Simulation summary

PBEsol predicts that the (100) surface of orthorhombic manganese cobalt aluminum boride Mn2CoAl2B2 (space group #65) (7.1 Å film) has an average DOS within approximately ±0.2 eV of the Fermi level of 0.647 states/eV per atom, a spin polarisation in the vicinity of the Fermi level of 0.49 % and a maximum site-projected spin moment of 2.567 μB.